Q: What does GGA-PBEsol give for Cd5Hg7S12 (Pm)?
A: The formation energy referenced to the R3m phases of CdS and HgS is 3.901 meV/atom.

Q: What does MACE-MPA-0+D3(BJ) (machine-learned potential) give for Cd3HgS4 (Pm)?
A: The formation energy referenced to the R3m phases of CdS and HgS is 0.593 meV/atom.